Computed values

crystal & space group & theory & result \\
\hline
trigonal SrYNpO$_{6}$ & #163 & r²SCAN shifted to the HSE06 gap + spin-orbit coupling & refractive index at 589 nm (across c) 2.10; refractive index at 589 nm (along c) 1.94 \\
KRhHfS3 & P21/m & DFT-HSE06 & theoretical band gap 0.00 eV \\
Pd4PtBi2 & C2/m & DFT-r2SCAN & colour CIELAB (L*) 81; colour CIELAB (a*) -1; colour CIELAB (b*) 3; colour CIELAB (C*) 3 \\
monoclinic PHSF$_{2}$ & #14 & r²SCAN+rVV10 & volume 15.8 Å³ per atom \\